{"formula": "zinc monoselenide", "case": "B substitutional on Se (BSe), charge -1, 2 unpaired electrons, no free-carrier scattering, 1e20 defects/cm³", "xc": "HSE06 (partly with r2SCAN force constants) + T-matrix and Boltzmann transport", "remark": "the same calculation in r2SCAN missed its lab check on dopants that give free carriers; the defect's scattering is probably a little low; leaves out scattering by the defect's spin or reorientation; from a small supercell, whose images affect the defect strongly", "lattice thermal conductivity κL at 200 K [W m⁻¹ K⁻¹]": 19.6, "lattice thermal conductivity κL at 400 K [W m⁻¹ K⁻¹]": 10.2, "lattice thermal conductivity κL at 600 K [W m⁻¹ K⁻¹]": 6.63}
{"formula": "fluorinated bixbyite In2O3(111), with 10.1 F per nm²", "case": "recoil ejection of InF from the surface, kick along the outward normal to the group InF as a whole with ligands that it shared with its neighbours, which has 2 In-O, 3 In-F and 1 F-In bonds to the surface and whose In lies 1.32 Å below the highest atom, 1.78 nm² cell at 0 K, one trajectory after a recoil of 11.77 eV, the departing fragment being the kicked atoms with any ligands that hung on them, less any that have broken away", "xc": "r2SCAN molecular dynamics", "magnetization inside the outgoing fragment's atomic spheres at 120.39 fs [μ_B]": 0.00, "magnetization inside the outgoing fragment's atomic spheres at 155.01 fs [μ_B]": 0.00, "magnetization inside the outgoing fragment's atomic spheres at 189.98 fs [μ_B]": 0.00}
{"formula": "amorphous SiO2 terminated by -OSi(CH₃)₃ at 2.1 nm⁻² and -OH at 2.1 nm⁻²", "case": "etch step (*O)3Si(OSi(CH3)3) + HF(g) + H2O(g) → (*O)2SiF(OSi(CH3)3) + *OH + H2O(g) (HF breaking the Si-O back bond, with H2O as the proton's relay), at the Si that starts bonded to O at 1.59, O at 1.61, O at 1.65 and O at 1.65 Å, whose 1.61 Å bond breaks, 1.45 nm² cell", "xc": "HSE06-D3(BJ)//r2SCAN+rVV10", "remark": "r2SCAN+rVV10 missed its lab check on barriers; a better way to the gas may need less; one patch of a glass that a learned potential made; one site of one small amorphous model; the saddle covers only part of the step", "overall Ea (max. rise from any state to a later one, incl. desorption) [eV]": 1.09}
{"formula": "In-Ga-Zn oxide (amorphous, 1:2:1 metal atomic ratio)", "case": "O atom (bonded to 3 Ga and 1 Zn; to 2 Ga and 1 Zn without the defect; 2.38 Å from the defect) at interstitial H (charge -1; as H on metal; nearest metals Ga at 1.6 Å, Zn at 2.1 Å, In at 2.8 Å, Zn at 3.0 Å and Zn at 3.2 Å)", "xc": "DFT-r2SCAN", "remark": "such values missed their lab check; a learned potential made the glass; usually not the lowest form at this charge", "¹⁷O quadrupolar coupling constant C_Q [MHz]": 2.25, "EFG asymmetry parameter η": 0.86}
{"formula": "α-In2Se3-type monolayer Ga2SeTe2 (Se-Ga-Te-Ga-Te, bottom to top)", "case": "relaxed from a polar start, fourfold metal below and sixfold above", "xc": "r2SCAN+rVV10", "remark": "not checked against measurements; rough, as the gap is nearly or fully closed; the polar form is unstable; another form is lower than the polar one", "Ev relative to the top-surface vacuum level (maximum at k = 0.26 × ΓM from Γ) [eV]": -5.104, "CBM at Γ vs. vacuum (top surface) [eV]": -5.181}
{"formula": "AlN(0001) with 75% F coverage relative to the top-layer Al sites", "case": "Zn atom (bonded to 2 C, and to F and 2 Al of the surface) of intact adsorbed ZnEt2, coverage 1.00 per nm²", "xc": "r2SCAN ΔSCF on r2SCAN+rVV10 geometries", "remark": "not checked against measurements; the slab has an unscreened polarization field; at best metastable, as a reacted form is lower; a bond of the surface opens", "Zn 2p3/2 binding-energy shift from the gas-phase ZnEt2 reference (Zn bonded to 2 C) [eV]": 1.02, "initial-state part of the Zn 2p3/2 shift (relative to Zn bonded to 2 C in gaseous ZnEt2) [eV]": 2.31, "final-state (screening) part of the Zn 2p3/2 shift (relative to Zn bonded to 2 C in gaseous ZnEt2) [eV]": -1.29}
{"formula": "orthorhombic lead(II) zirconate", "sg": "Pbam, No. 55", "case": "Co substitutional on Pb (CoPb), on the 4g site with 4 O neighbours at a mean 2.50 Å", "xc": "DFT-r2SCAN", "nearest-neighbor Co-O distance (charge state -3) [angstrom]": 1.92, "Δr(Co) from the lattice site, q = -3 [angstrom]": 1.59}
{"formula": "an adatom of In on free-standing monolayer PdSe2 (pentagonal)", "xc": "DFT-HSE06", "remark": "such values missed their lab check", "(+/0) CTL above the VBM [eV]": 1.27, "(+/0) CTL below the CBM [eV]": 0.94, "defect level ε(+1/0) with respect to the vacuum level [eV]": -4.71, "(0/−) CTL above the VBM [eV]": 1.81, "(0/−) CTL below the CBM [eV]": 0.40, "defect level ε(0/-1) with respect to the vacuum level [eV]": -4.17}
{"formula": "triclinic ordered GeSe0.75S0.25", "sg": "P-1, No. 2", "case": "Ba substitutional on Ge (BaGe), an ordered alloy, on the 2i site with 1 S + 2 Se neighbours at a mean 2.53 Å", "xc": "DD-RSH-CAM", "nearest-neighbor Ba-S distance (charge state 0) [angstrom]": 3.10, "Δr(Ba) from the lattice site, q = 0 [angstrom]": 0.56}
{"formula": "a-La2Si2O7", "case": "reaction La-O + NH3 → La-NH2 + H-O of one molecule with one La-O bond, at one 2.68 Å bond picked as typical, with the attacked La bonded to 7 O, and the leaving O to 1 Si and 3 La at angles of 88°, 102° and 105° to the bond", "xc": "PBE0-D3(BJ) on r2SCAN+rVV10 geometries", "remark": "a learned potential made the glass; a higher saddle may lie on the way", "computed Eg(Γ) at the transition state [eV]": 6.61}
{"formula": "tetragonal ordered In0.5Al0.5P", "sg": "P-4m2, No. 115", "case": "Ti substitutional on Al (TiAl)", "xc": "r2SCAN with HSE06 band edges", "remark": "this method missed its lab check on levels", "E_ZPL (electron capture, initial charge +1) [eV]": 1.28, "dFC (electron capture, initial charge state +1) [eV]": 0.18, "mean phonon energy ħω for electron capture at q = +1 [meV]": 41, "lower bound on the Huang–Rhys factor S for electron capture in charge state +1": 4.4, "classical ΔEb for nonradiative electron capture at charge +1 [eV]": 1.64, "full width at half maximum of the emission band at 300 K for electron capture at charge +1 [eV]": 0.25}
{"formula": "diffusion of the Al vacancy along the coincidence interface of NiAl(110) with N-terminated wurtzite AlN(000-1)", "case": "matched at 8:11 surface cells, rotated by 12.4°, AlN strained by 3.7% and -2.7%", "xc": "DFT-r2SCAN", "remark": "this method missed its lab check; an idealized interface", "migration barrier along [001] [eV]": 2.73, "migration barrier along [1-10] [eV]": 2.79, "migration barrier along the easiest direction, referenced to bulk [eV]": 0.74, "migration barrier in the easiest direction minus the bulk's, plus the segregation energy [eV]": -0.91}
{"formula": "attack of aqueous OH⁻ on the SiGe cluster model Si(OH)3-Si(SiH3)2GeH3 with cleavage of the Si–Si bond", "case": "3 further explicit waters, etchant at 1 mol/L, associative path", "xc": "PBE0-D3(BJ)/SMD//B3LYP-D4", "remark": "this method missed its lab check", "ΔG(separated reactants → reactant complex) at 25 °C [kJ/mol]": -26.2, "Gibbs free energy of the first transition state (Si-O bond formation and H transfer) relative to the separated reactants at 25 °C [kJ/mol]": 38.6, "ΔG for forming the first intermediate, an adduct, from the separate reactants at 25 °C [kJ/mol]": 10.7, "ΔG of the second intermediate vs. separated reactants (bond broken, new group bound to the center, 25 °C) [kJ/mol]": -55.8, "ΔG‡ for H transfer via TS3 measured from the separated reactants at 25 °C [kJ/mol]": -35.2, "G_rel of the product complex (25 °C, reference: infinitely separated reactants) [kJ/mol]": -85.9}
{"formula": "gas-phase reaction Hf(MeCp)2(CH3)2 + SiH3OSiOSiH3 → Hf(Si(CH3)(OSiH3)2)(MeCp)2(CH3)", "case": "second reactant: a molecular model of a twofold Si, which is a silylene; surface modeled: silica", "xc": "ωB97X-D3(BJ)", "entropy of activation at 298 K and 1 bar (singlet pathway, from separated reactants) [J/(mol K)]": -200.2, "vibrational zero-point component of Δ‡H on the singlet PES referenced to the separated reactants [kJ/mol]": 6.1}
{"formula": "periodically repeated stack of (100)-oriented TiO2 and SnO2 layers on a common anatase lattice", "case": "2 and 1 cation planes in turn, stress-free, space group Imma, the ideal anatase cell's axes", "xc": "DFT-PBEsol", "remark": "not checked against measurements", "a-axis length [angstrom]": 3.810, "cell length b [angstrom]": 3.876, "c [angstrom]": 9.884, "formula unit volume Vfu [Å^3]": 36.49}
{"formula": "outward migration of atomic oxygen at the silicon-terminated (10-12) surface of TaSi2", "case": "the most weakly bound atom of an adsorbed layer of 4.9 O atoms/nm² (5 per cell), with the others left on the surface, from its most stable site 2.15 to 4.3 Å deep to that up to 2.15 Å deep", "xc": "BEEF-vdW on rescaled rev-vdW-DF2 geometries", "remark": "not checked against measurements; not the effective barrier, as the route passes a lower minimum that would trap the atom", "energy of the saddle point relative to the starting site, without zero-point energy [eV]": 0.32}
{"formula": "the aqueous cleavage of the Si-Si bond of SiH3-SiH3 (a cluster model of silicon) by HF2⁻", "case": "6 further explicit waters, etchant at 1 mol/L, direct path with no adduct", "xc": "r2SCAN-D4/SMD//B3LYP-D4", "remark": "this method missed its lab check", "ΔG(separated reactants → reactant complex) at 25 °C [kJ/mol]": 36.1, "ΔG‡ relative to separated reactants (Si-F forming, Si-Si breaking, 2 H transfers, 25 °C) [kJ/mol]": 100.2, "G_rel of the product complex (25 °C, reference: infinitely separated reactants) [kJ/mol]": -54.4}
{"formula": "reaction SiH3N(CH3)2* → N(CH3)2* + SiH3* on Si-terminated CoSi2(111) precovered with 3.4 (EtCp) per nm²", "case": "1.49 nm² cell", "xc": "r2SCAN+rVV10//rev-vdW-DF2", "remark": "the same calculation in rev-vdW-DF2 missed its lab check on clean surfaces' barriers; the layer has a lower arrangement that the search missed", "transition-state energy relative to the adsorbed reactant [eV]": 1.45, "Ea,app (from the gas-phase reactant) [eV]": 1.03}
{"formula": "interstitial carbon close to the interface of Al2O3 with the (0001) face of 4H-SiC", "case": "2.8 Å into the amorphous Al2O3 from interface 1, the Si face, (0001), of 4H-SiC against Al2O3, bonded to 1 Al + 2 O at charge +2, bonded to 2 Al + 1 H + 1 O at charge -2", "xc": "DFT-HSE06", "remark": "one site in one model; a metastable level; its rebonding leaves an atom further out short of a bond; the defect moves or rebonds away from this site; this method missed its lab check", "defect level (+1/0) above EV of 4H-SiC [eV]": 0.95, "+1/0 ionization level below the CBM of 4H-SiC [eV]": 2.18, "(+1/0) charge transition level above the a-Al2O3 VBM [eV]": 2.83, "(+1/0) charge transition level below the CBM of amorphous Al2O3 [eV]": 2.61}
{"formula": "fluorine-passivated Si(100)-2×1 surface with one fluorine atom on each dimer atom", "case": "etch step (*Si)2(*SiF)SiF → the surface without it + SiF2(g) (SiF2 leaving, with its neighbour's F; doped with As; As in place of a subsurface Si, two bonds from the site), 1.18 nm² cell", "xc": "rev-vdW-DF2//r2SCAN+rVV10", "remark": "r2SCAN+rVV10 missed its lab check on desorption; for the first to leave a perfect terrace; for very heavy doping, and the dopant's effect is uncertain by about 0.1 eV", "E_des of the gaseous product [eV]": 0.46}
{"formula": "planar-constrained hexagonal h-AlN doped with Hf on 6.25% of cation sites and charge-balanced by 2.08% cation vacancies", "case": "clamped to the wurtzite phase's (0001) plane at +1% biaxial strain, one quasi-random Al44Hf3N48 cell", "xc": "DFT-PBEsol", "remark": "not checked against measurements", "relative energy with respect to the wurtzite film [meV per formula unit]": 251.8}
{"formula": "[Cr(C2H7O7P2)(H2O)5]²⁺ = [Cr(C2H6O7P2)(H2O)4]⁺ + H2O + H⁺ (aqueous)", "case": "ligand, in any protonation state: 1-hydroxyethane-1,1-diphosphonate", "xc": "r2SCAN-D4/SMD//B3LYP-D4 with no outer waters and a literature proton hydration energy", "remark": "the same calculation in ωB97M-V/SMD missed its lab check; the method's mean absolute error on like measurements is 4.0 log units", "acidity constant pK_a at 25 °C": -7.8}
{"formula": "O vacancy with added 2 H near the interface of SiO2 on the polar faces of 4H-SiC", "case": "2.6 Å into the amorphous SiO2 from interface 1, the Si face, (0001), of 4H-SiC against SiO2", "xc": "HISS", "remark": "one site in one model; not checked against measurements", "total detachment energy of 2 H to free atoms at unchanged charge state 0 [eV]": 5.09, "binding energy (positive if bound) relative to 2 free H atoms (Fermi level at mid-gap of 4H-SiC) [eV]": 5.09, "binding energy (positive if bound) relative to 2 free H atoms (Fermi level at the CBM of 4H-SiC) [eV]": 5.09}
{"formula": "insertion reaction GeCl4 + GeH2 → GeH2ClGeCl3 in the gas phase", "xc": "transition-state theory with Eckart tunneling on CCSD(T)//ωB97X-D3(BJ)", "remark": "the same calculation in ωB97M-V missed its lab check on rates; overstated, as the saddle lies below the reactants; may be far slower at low pressure; its basis overbinds saddles with such heavy atoms, so the barrier is probably too low", "common logarithm of the high-pressure limiting rate coefficient in cm³ molecule⁻¹ s⁻¹ at 100 °C": -13.8, "common logarithm of the high-pressure limiting rate coefficient in cm³ molecule⁻¹ s⁻¹ at 200 °C": -13.7, "common logarithm of the high-pressure limiting rate coefficient in cm³ molecule⁻¹ s⁻¹ at 300 °C": -13.7, "common logarithm of the high-pressure limiting rate coefficient in cm³ molecule⁻¹ s⁻¹ at 400 °C": -13.6}
{"formula": "gaseous Cu(dmae)2", "case": "name: bis(2-dimethylaminoethoxo)copper", "xc": "G0W0@ωB97X-D3(BJ)//ωB97X-D3(BJ)", "remark": "not checked against measurements", "binding energy of occupied level 43, counted from the highest, with levels of like energy grouped [eV]": 20.7, "binding energy of occupied level 44, counted from the highest, with levels of like energy grouped [eV]": 23.2, "binding energy of occupied level 45, counted from the highest, with levels of like energy grouped [eV]": 23.4, "binding energy of occupied level 46, counted from the highest, with levels of like energy grouped [eV]": 28.3, "binding energy of occupied level 47, counted from the highest, with levels of like energy grouped [eV]": 29.2}
{"formula": "bare W(110)", "case": "C atom (in CH3; bonded to 3 H, and to 3 W of the surface) of reacted SiMe3(NHSiMe3) (split into C5H16NSi2 (on W) and CH3 (on W)), coverage 0.88 per nm²", "xc": "PBEsol ΔSCF on r2SCAN+rVV10 geometries", "remark": "not checked against measurements; other products may be lower", "core-level C 1s binding-energy shift (relative to C bonded to 3 H and Si in gaseous SiMe3(NHSiMe3), after adding the adsorbate-free surface's work function) [eV]": -0.19}
{"formula": "reaction Ni(iPr-amd)2(g) + AlH3(N(CH3)3)(g) → NiAl(s) + 2 CH3CH(CH3)NC(CH3)NC(CH3)CH3(g) + N(CH3)3(g) + 5/2 H2(g)", "case": "iPr-amd: N,N'-diisopropylacetamidinate", "xc": "optB88-vdW//rev-vdW-DF2", "remark": "this method missed its lab check, putting depositions too far uphill", "electronic energy change of the reaction, ΔE [eV]": -0.21, "Gibbs free energy change at 200 °C for gaseous reactants and products each at 1 bar [eV]": -3.12, "Gibbs free energy change at 300 °C for gaseous reactants and products each at 1 bar [eV]": -3.65, "Gibbs free energy change at 400 °C for gaseous reactants and products each at 1 bar [eV]": -4.17}
{"formula": "tetragonal zirconium(IV) silicate", "sg": "I41/amd, No. 141", "case": "Re substitutional on Zr (ReZr)", "xc": "DD-RSH-CAM", "most positive stable charge state [e]": 3}
{"formula": "rutile germanium(IV) oxide", "sg": "P42/mnm, No. 136", "case": "Cu substitutional on Ge (CuGe), charge 0, spin 3/2, about Cs symmetry, nucleus: Cu with 6 O at 1.90 to 1.98 Å, part of the defect and with the most spin", "xc": "PBEsol on HSE06 geometries", "remark": "not checked against measurements; not a gapped ground state in this method", "nuclear quadrupole coupling constant e²qQ/h of ⁶³Cu [MHz]": 0.37}
{"formula": "HfO2", "sg": "Pca21", "case": "W on Hf's site, charge -2, spin 1, about C1 symmetry, nucleus: W with 6 O at 2.09 to 2.32 Å and 1 Hf at 2.88 Å, part of the defect and with the most spin", "xc": "PBEsol on HSE06 geometries", "remark": "transition-metal guests' couplings missed their lab check; this charge is never the stable one; much of the isotropic part may be the PAW potential's error; the PAW potential made test molecules' isotropic parts too large; the electron may be partly the host's own; the orbital term is left out, and may be large; the isotropic part lacks core polarization", "¹⁸³W Fermi contact coupling a_iso [MHz]": -80.3}
{"formula": "Si vacancy with added 2 H near the interface of pseudomorphic Si0.75Ge0.25 on Si(001)", "case": "3.4 Å into the Si from interface 1", "xc": "TASK", "remark": "one site in one model; one charge is only metastable; the same calculation in HSE06 missed its lab check", "ε(+2/+1) − E_VBM, Si0.75Ge0.25 [eV]": -0.48, "ε(+1/0) − E_VBM, Si0.75Ge0.25 [eV]": -0.38, "ε(-1/-2) − E_VBM, Si0.75Ge0.25 [eV]": 1.02}
{"formula": "beta-trisilicon tetranitride", "case": "pair made of a Ti substitutional on Si and an Al substitutional on Si (TiSi–AlSi), charge 0, spin 1/2, about C1 symmetry, nucleus: N with 2 Si at 1.77 Å and 1 Al at 1.90 Å, with the most spin", "xc": "DD-PBE0 on HSE06 geometries", "a_iso(¹⁴N) [MHz]": 24.1, "axial part b of the ¹⁴N hyperfine interaction (A∥ = a_iso + 2b) [MHz]": 34.3, "e²Qq/h (¹⁴N) [MHz]": 3.99, "site spin magnetisation (Voronoi-cell integration) [electrons]": 0.691}